| compound | space group | case | theory | remark | result |
|---|---|---|---|---|---|
| diamond-cubic Ge | Fd-3m, cubic | (V_Ge–As_Ge) defect complex, at the measured lattice, charge 0, spin 1/2, about Cs symmetry, nucleus: Ge with 4 Ge at 2.44 to 2.48 Å, 2.48 Å from the atom with the most spin, mean of 2 alike | DD-PBE0 on HSE06 geometries | probably depends on the cell's size; sensitive to the k-mesh | net spin on the atom (in its Voronoi cell) 0.041 electrons |
| 3C-SiC | F-43m, cubic | (B_C–B_C) defect complex, 3C polytype, charge +1, spin 1/2, about Cs symmetry, nucleus: Si with 3 C at 1.88 to 1.89 Å and 1 B at 1.96 Å, 1.96 Å from the atom with the most spin, mean of 2 alike | r2SCAN on HSE06 geometries | probably depends on the cell's size | net spin on the atom (in its Voronoi cell) 0.013 electrons |
| zinc-blende GaP | F-43m | Mg on Ga's site next to Zn on Ga's site, charge -1, spin 1/2, about Cs symmetry, nucleus: P with 2 Ga at 2.32 Å, 1 Zn at 2.36 Å and 1 Mg at 2.52 Å, with the most spin | DD-PBE0 on HSE06 geometries | probably depends on the cell's size | net spin on the atom (in its Voronoi cell) 0.242 electrons |
| cassiterite (SnO2) | - | point defect Y_Sn, charge +1, spin 1, about C2v symmetry, nucleus: Sn with 6 O at 2.06 to 2.07 Å, 3.7 Å from the atom with the most spin, mean of 2 alike | PBEsol on HSE06 geometries | not a gapped ground state in this method | net spin on the atom (in its Voronoi cell) -0.001 electrons |
| zincblende InP | - | (V_P–Si_In) defect complex, charge +1, spin 1/2, about Cs symmetry, nucleus: In with 4 P at 2.54 to 2.60 Å, 4.02 Å from the atom with the most spin | PBEsol on HSE06 geometries | - | net spin on the atom (in its Voronoi cell) 0.027 electrons |
| diamond cubic Si | - | (Ni_i–B_Si) defect complex, charge 0, spin 1/2, about Cs symmetry, nucleus: Ni with 1 B at 2.10 Å and 7 Si at 2.44 to 2.77 Å, part of the defect and with the most spin | r2SCAN on HSE06 geometries | another electronic state than HSE06's | net spin on the atom (in its Voronoi cell) 0.186 electrons |
| zircon-type HfSiO4 | - | (V_Si–Ti_Hf) defect complex, charge -1, spin 1/2, about C2v symmetry, nucleus: Si with 4 O at 1.62 to 1.64 Å, 3.36 Å from the atom with the most spin, mean of 2 alike | DD-PBE0 on HSE06 geometries | - | net spin on the atom (in its Voronoi cell) 0.000 electrons |
| baddeleyite-type HfO2 | - | (H_i–Sc_Hf) defect complex, charge +1, spin 1/2, about C1 symmetry, nucleus: Hf with 7 O at 2.05 to 2.21 Å, 2.19 Å from the atom with the most spin | HSE06 | - | net spin on the atom (in its Voronoi cell) -0.011 electrons; net p spin on the atom (in its PAW sphere) -0.001 electrons; net d spin on the atom (in its PAW sphere) -0.011 electrons |
| zincblende SiGe | - | point defect Ta_Si, an ordered alloy, charge -1, spin 1, about Td symmetry, nucleus: Si with 4 Ge at 2.39 to 2.40 Å, 3.96 Å from the atom with the most spin, mean of 12 alike | r2SCAN on HSE06 geometries | - | net spin on the atom (in its Voronoi cell) 0.021 electrons |
| baddeleyite (ZrO2) | - | (V_O–Nb_Zr) defect complex, charge +2, spin 1/2, on the O site with 3 Zr at a mean 2.09 Å, about C1 symmetry, nucleus: Nb with 6 O at 1.93 to 2.24 Å, part of the defect and with the most spin | HSE06 | - | net spin on the atom (in its Voronoi cell) 0.695 electrons; net s spin on the atom (in its PAW sphere) 0.011 electrons; net p spin on the atom (in its PAW sphere) 0.010 electrons; net d spin on the atom (in its PAW sphere) 0.587 electrons |
| monoclinic Ga2O3 | - | point defect Mo_Ga, charge +1, spin 1, on the Ga site with 6 O at a mean 2.00 Å, about C1 symmetry, nucleus: Ga with 4 O at 1.82 to 1.87 Å, 3.4 Å from the atom with the most spin | DD-PBE0 on HSE06 geometries | - | net spin on the atom (in its Voronoi cell) 0.005 electrons |
| HfZrO4 | Pc, monoclinic | (Ta_Hf–Al_Hf) defect complex, polar orthorhombic phase, Hf and Zr in alternate (001) planes, charge +1, spin 1/2, about C1 symmetry, nucleus: Hf with 7 O at 2.05 to 2.27 Å, 3.72 Å from the atom with the most spin | r2SCAN on HSE06 geometries | - | net spin on the atom (in its Voronoi cell) -0.001 electrons |
| cubic Y2O3 | Ia-3, cubic | (F_O–Ca_Y) defect complex, charge -1, spin 1/2, on the Y site with 6 O at a mean 2.28 Å, about C1 symmetry, nucleus: Y with 5 O at 2.22 to 2.33 Å and 1 F at 2.42 Å, 4.0 Å from the atom with the most spin | r2SCAN on HSE06 geometries | - | net spin on the atom (in its Voronoi cell) 0.132 electrons |
| rutile (TiO2) | - | point defect Rh_Ti, charge +1, spin 1, about Cs symmetry, nucleus: Ti with 6 O at 1.82 to 2.16 Å, 3.66 Å from the atom with the most spin, mean of 2 alike | PBEsol on HSE06 geometries | - | net spin on the atom (in its Voronoi cell) 0.002 electrons |